Computed values

Compound, Symmetry, System, Functional, Remark, Formation energy from the elements [eV/atom]
Fe2MoNi2, C2/m, -, DFT-LDA, doubtful: it includes the strain energy of another functional's geometry, 0.10
HfNbV2O8, Pmmm, -, GGA-PBEsol, -, -2.77
BiSbTe3, C2/m, -, PBE+D3, -, -0.20
ordered Hf0.5Ti0.5Se2, C2/m, -, PBE+D3(BJ), -, -1.21
Ge2SbScSe5, P3m1, -, rev-vdW-DF2, -, -0.65
TiMoNi4, C2/m, -, GGA-PBE, doubtful: it includes the strain energy of another functional's geometry, -0.25
In4Ga2P3Sb3, C2, -, GGA-PBEsol, -, -0.14
ordered HfTe1.5S1.5, Pm, "freestanding sheet, 1 monolayer", PBE+D3(BJ), -, -0.83